Calculated properties

Q: What does DFT (r2SCAN) give for Ca₂Ag₂Si (Immm)?
A: The permittivity at 633 nm (ε1) is -7.2 and the permittivity at 633 nm (ε2) is 25.

Task: estimate the DFT (r2SCAN) result for La₂NiS (Cmcm).
Answer: permittivity at 633 nm (ε1) -4.2 and permittivity at 633 nm (ε2) 12

Task: estimate the DFT (r2SCAN) result for LaAuAsO (P4/nmm).
Answer: permittivity at 633 nm (ε1) 7.1 and permittivity at 633 nm (ε2) 0.75

Q: What does DFT (r2SCAN) give for BaPdAgSn2 (I-4m2)?
A: The permittivity at 633 nm (ε1) is -2.2 and the permittivity at 633 nm (ε2) is 11.

Task: estimate the DFT (r2SCAN) result for Y₃InO (P4/nmm).
Answer: permittivity at 633 nm (ε1) -2.6 and permittivity at 633 nm (ε2) 17

Q: What does DFT (r2SCAN) give for BaNi₃Sn₂ (P6₃/mmc)?
A: The permittivity at 633 nm (ε1) is -0.72 and the permittivity at 633 nm (ε2) is 10.

Task: estimate the DFT (r2SCAN) result for Ca2Pt3GaGe4 (P-4m2).
Answer: permittivity at 633 nm (ε1) -4.2 and permittivity at 633 nm (ε2) 14

Q: What does DFT (r2SCAN) give for Sr2Pd4GeSi3 (P-4m2)?
A: The permittivity at 633 nm (ε1) is -12 and the permittivity at 633 nm (ε2) is 9.9.

Task: estimate the DFT (r2SCAN) result for Sc3Zr3PdTe2 (P-62m).
Answer: permittivity at 633 nm (ε1) -0.37 and permittivity at 633 nm (ε2) 16

Task: estimate the DFT (r2SCAN) result for Au₄Ga₃Sn₃ (P3m1).
Answer: permittivity at 633 nm (ε1) -24 and permittivity at 633 nm (ε2) 31

Q: What does DFT (r2SCAN) give for FeCo₂Al₃ (P4/mmm)?
A: The permittivity at 633 nm (ε1) is 2.8 and the permittivity at 633 nm (ε2) is 19.

Q: What does DFT (r2SCAN) give for Mg5Ag4Al (P4/mmm)?
A: The permittivity at 633 nm (ε1) is -26 and the permittivity at 633 nm (ε2) is 19.

Q: What does DFT (r2SCAN) give for Nb₅VIr₂ (P-4m2)?
A: The permittivity at 633 nm (ε1) is -3.0 and the permittivity at 633 nm (ε2) is 40.

Task: estimate the DFT (r2SCAN) result for CrCo₅P (P4/mmm).
Answer: permittivity at 633 nm (ε1) -2.9 and permittivity at 633 nm (ε2) 36

Q: What does DFT (r2SCAN) give for Ti2AgC (P63/mmc)?
A: The permittivity at 633 nm (ε1) is -1.8 and the permittivity at 633 nm (ε2) is 12.

Task: estimate the DFT (r2SCAN) result for Ba₂Pt₃AuIn₄ (P-4m2).
Answer: permittivity at 633 nm (ε1) -8.7 and permittivity at 633 nm (ε2) 16

Task: estimate the DFT (r2SCAN) result for PtAg4Au3 (C2/m).
Answer: permittivity at 633 nm (ε1) -10 and permittivity at 633 nm (ε2) 9.7

Task: estimate the DFT (r2SCAN) result for ScPd₇As₂ (I4/mmm).
Answer: permittivity at 633 nm (ε1) -0.70 and permittivity at 633 nm (ε2) 28

Q: What does DFT (r2SCAN) give for Li₂Pd₃Al (P-3m1)?
A: The permittivity at 633 nm (ε1) is -11 and the permittivity at 633 nm (ε2) is 15.

Q: What does DFT (r2SCAN) give for Hf4TlInC2 (P-6m2)?
A: The permittivity at 633 nm (ε1) is 3.7 and the permittivity at 633 nm (ε2) is 19.

Q: What does DFT (r2SCAN) give for CaPb2PtO6 (Cmmm)?
A: The permittivity at 633 nm (ε1) is 4.8 and the permittivity at 633 nm (ε2) is 4.8.

Q: What does DFT (r2SCAN) give for HfPd4Au3 (P4/mmm)?
A: The permittivity at 633 nm (ε1) is 3.4 and the permittivity at 633 nm (ε2) is 39.

Q: What does r2SCAN+rVV10 give for La6In2NF (Fm-3m)?
A: The permittivity at 633 nm (ε1) is -8.7 and the permittivity at 633 nm (ε2) is 20.

Task: estimate the DFT (r2SCAN) result for YCoRuP2 (I-4m2).
Answer: permittivity at 633 nm (ε1) 5.0 and permittivity at 633 nm (ε2) 16

Q: What does DFT (r2SCAN) give for Ni2NbAl (P63/mmc)?
A: The permittivity at 633 nm (ε1) is 23 and the permittivity at 633 nm (ε2) is 34.

Q: What does DFT (r2SCAN) give for Hf₂RhGe₂ (P4/mbm)?
A: The permittivity at 633 nm (ε1) is 8.9 and the permittivity at 633 nm (ε2) is 19.

Task: estimate the DFT (r2SCAN) result for NiPdSe3 (P21/m).
Answer: permittivity at 633 nm (ε1) 1.7 and permittivity at 633 nm (ε2) 19

Q: What does DFT (r2SCAN) give for TaFe₅ (F-43m)?
A: The permittivity at 633 nm (ε1) is -0.59 and the permittivity at 633 nm (ε2) is 32.

Q: What does DFT (r2SCAN) give for Y₂Rh₅InSi₂ (P4/mbm)?
A: The permittivity at 633 nm (ε1) is -0.38 and the permittivity at 633 nm (ε2) is 18.

Q: What does DFT (r2SCAN) give for TiV₃B₄ (Pmm2)?
A: The permittivity at 633 nm (ε1) is 2.7 and the permittivity at 633 nm (ε2) is 21.

Q: What does DFT (r2SCAN) give for Zr₂Pd₃Ga₄ (Cmce)?
A: The permittivity at 633 nm (ε1) is -3.7 and the permittivity at 633 nm (ε2) is 17.

Q: What does r2SCAN+rVV10 give for Ca₂LaSb₂ (P-3m1)?
A: The permittivity at 633 nm (ε1) is 12 and the permittivity at 633 nm (ε2) is 3.7.